First-principles data

When an isolated Pb atom on TiN(111) capped with a complete layer of O on the lattice sites of the next N layer is calculated with r2SCAN+rVV10 (remark: an idealized termination), the dTS(ad–O), shortest, lowest-barrier hop is 2.20 Å, the zTS − z_top(clean) for the lowest-barrier hop is 1.77 Å, the Bader charge at the saddle point of the lowest-barrier hop is 1.35 e and the abs(ms) of the adatom from Hirshfeld partitioning, saddle point of the lowest-barrier hop is 0.00 μB.